First-principles data

r2SCAN+U gives the (111) facet of Cu3 Fe4 O12 Sm1 [Im-3, no. 204] (remark: may be polar) a surface energy of 1.50 J/m2.
r2SCAN gives the (110) facet of CrTe (chromium monotelluride) [F-43m, no. 216] a surface energy of 0.25 J/m2.
r2SCAN gives the (010) facet of Al2 Mn1 [C2/c, no. 15] a surface energy of 1.42 J/m2.
r2SCAN gives the (100) facet of Al3 Sc2 Zn1 [Fmmm, no. 69] a surface energy of 1.46 J/m2.
r2SCAN+rVV10 predicts that the (001) facet of Na1 Sb1 [P2₁/c, no. 14] has a surface energy of 0.31 J/m2.
r2SCAN+rVV10 predicts that the (100) facet of Cd3 Hg2 S4 Se1 [I-4m2, no. 119] has a surface energy of 0.47 J/m2.
r2SCAN predicts that the (111) surface of NbVMn4 [F-43m] has a surface energy of 2.15 J/m2.
r2SCAN gives the (151) surface of Ni5Si [Cmmm] a surface energy of 2.30 J/m2.
r2SCAN+rVV10 predicts that the (102) facet of Al1 Co2 Fe2 Nb1 Sn1 Zr1 [P-4m2, no. 115] has a surface energy of 2.42 J/m2.
r2SCAN gives the (01-18) facet of Co1 Fe2 Mn2 [R3m, no. 160] a surface energy of 2.19 J/m2.
r2SCAN gives the (01-13) surface of Ba3Sn4Ge2 [P-3m1] a surface energy of 0.48 J/m2.
r2SCAN+D4 gives the (310) facet of SiF₄ (tetrafluorosilane) [I-43m, no. 217] a surface energy of 0.11 J/m2.
r2SCAN gives the (121) surface of CeMnFeB6 [Imm2] a surface energy of 2.09 J/m2.
r2SCAN+rVV10 gives the (001) surface of K5NaHg3PbSn2 [C2/m] a surface energy of 0.15 J/m2.
r2SCAN predicts that the (331) facet of Co1 Fe1 Sb1 [F-43m, no. 216] has a surface energy of 1.44 J/m2.
r2SCAN predicts that the (2-1-11) facet of Mg1 Mn3 Te6 [P-31c, no. 163] has a surface energy of 0.31 J/m2.